amorphous In-Ga-Zn oxide (In:Ga:Zn = 10:1:1), O atom (bonded to 3 In; 4.00 Å from the defect) at an O vacancy (charge 0; the missing O was bonded to 2 In and 1 Ga; nearest metals Ga at 1.8 Å, In at 2.1 Å, In at 2.6 Å, In at 3.1 Å and In at 3.2 Å)
functional: r2SCAN
remark: not checked against measurements; a learned potential made the glass; it may ionize in a larger cell; with the core hole its sign may differ
initial-state chemical shift of the O 1s binding energy from its mean in the defect-free film: -0.27 eV
ΔEB(O 1s, initial state) with respect to the same site in the defect-free cell: 0.13 eV

reaction Al(iPr-amd)(C2H5)2* → Al(iPr-amd)(C2H5)* + C2H5* on Al/Co-terminated CoAl(110), iPr-amd: N,N'-diisopropylacetamidinate
functional: harmonic transition-state theory on rev-vdW-DF2
remark: this method missed its lab check on barriers; the saddle has no imaginary mode on a rigid slab
base-10 logarithm of the forward reaction rate constant in s⁻¹ at 200 °C: 8.7
base-10 logarithm of the forward reaction rate constant in s⁻¹ at 300 °C: 9.2
base-10 logarithm of the forward reaction rate constant in s⁻¹ at 400 °C: 9.5
lg(k_rev/s⁻¹) at 300 °C, site-normalised, unit coverages: 1.0
log10 γ at 300 °C, γ = reaction probability per gas-surface collision: -0.2

amorphous SiO₂ film surface with an areal OH density of 4.1/nm², HfCl4 adsorbed on a full inhibitor layer of 1,3-diisopropylimidazol-2-ylidene (bound by IiPr + H* → C9H17N2*; 0.7 per nm²), A = 1.45 nm² per cell
functional: transition-state theory on rev-vdW-DF2//r²SCAN+rVV10
remark: not checked against measurements; one patch of a glass that a learned potential made; the slab has a lower form; with estimated vibrations
activation energy for molecular desorption from the Arrhenius equation at 250 °C: 2.12 eV
lg(k_des/s⁻¹), molecular desorption, T = 150 °C: -7.3
lg(k_des/s⁻¹), molecular desorption, T = 250 °C: -2.5
lg(k_des/s⁻¹), molecular desorption, T = 350 °C: 0.8

a free-standing (11-20) film of 3 cation layers cut from wurtzite (P63mc) ZnO, bare
functional: r²SCAN+rVV10
remark: not checked against measurements; the k-mesh can miss a band edge
electron affinity from the bulk CBM, averaged over both surfaces: 4.72 eV

am-InGaZnO₄ with a surface OH concentration of 6.9 per nm², N atom (bonded to 2 C and Hf; one of 2 alike) of intact adsorbed HfCp(NMe2)3, θ = 0.86 nm⁻²
functional: r²SCAN ΔSCF on r²SCAN+rVV10 geometries
remark: not checked against measurements; one small patch, and a learned potential made the glass; the surface is metastable, as it has a lower form
binding-energy shift of the N 1s photoelectron line from that of N with 2 C and one Hf as bonded neighbours in the gaseous HfCp(NMe2)3 precursor: -0.14 eV
initial-state contribution to the N 1s core-level shift relative to N bonded to 2 C and Hf in gas-phase HfCp(NMe2)3: 0.72 eV
final-state contribution to the N 1s core-level shift relative to N bonded to 2 C and Hf in gas-phase HfCp(NMe2)3: -0.86 eV

Si(100)-(2×1), with one OH and one H on each dimer, and every OH on the same side of the row, reaction O-H* + BCl3 → O-BCl2* + HCl (first ligand exchange), 1.18 nm² cell
functional: r²SCAN+rVV10
remark: this method missed its lab check on barriers
ΔE‡ relative to the adsorbed reactants: 0.98 eV
TS energy relative to isolated reactants: -0.07 eV
transition-state energy relative to the adsorbed products: 0.85 eV
overall energy barrier including desorption (largest rise from any state to a subsequent one): 0.98 eV

CHCO* dissociation into CH* and CO* on Ru(101̄1)
functional: RPBE//rev-vdW-DF2
remark: not checked against measurements
ΔEr (each adsorbed species calculated separately): -1.37 eV

m-HfO₂, sulfur substituting for oxygen, at the 4e position with 3 Hf and 1 O nearest neighbours, average bond length 2.19 Å, with elemental reservoirs
functional: rev-vdW-DF2 with HSE06 band edges
remark: not checked against measurements
formation energy ΔEf with the Fermi level at the center of the bandgap: 5.02 eV
thermodynamically stable charge state at EF = E_VBM + Eg/2: 0.00 e

a regular O atom near the interface of amorphous HfO2 on amorphous InGa3Zn2O8, 6.3 Å into the amorphous InGa3Zn2O8 from interface 2, total charge +1, reaction: O-H → H on another O, sought towards the channel's middle
functional: r2SCAN
remark: one path at one site in one model; the start is hardly a minimum; the reactants have a lower arrangement; the products have a lower arrangement; not checked against measurements
energy of the final state relative to the initial state: -0.73 eV

N_O in amorphous In-Ga-Zn-O (In:Ga:Zn = 1:1:2)
functional: DD-PBE0
remark: a learned potential made the glass; not checked against measurements, and a related check on crystals missed
transition energy E(+1/-1), standard deviation over sites: 0.34 eV
site-to-site standard deviation of the charge transition level ε(+1/-1) relative to the VBM: 0.33 eV

MgCl2(10-14), reaction Mg* + Cl* + HNMe2(g) → Mg(NMe2)* + HCl(g) at a top Mg atom (originally bonded to 5 Cl), 1.56 nm² cell
functional: HSE06-D3(BJ)//r²SCAN+rVV10
remark: not checked against measurements
reaction energy of the ligand's uptake: 1.14 eV

a Si dangling bond (backed by three C) near the interface of SiO2 on the polar faces of 4H-SiC (model 2), 0.8 Å into the 4H-SiC from interface 1, the Si face, (0001), of 4H-SiC against SiO2
functional: HSE06
remark: one site in one model; this method failed its lab check
defect level (0/-1) above EV of a-SiO₂: 5.16 eV
trap depth below the conduction band of amorphous SiO₂, 0/-1 transition: 2.31 eV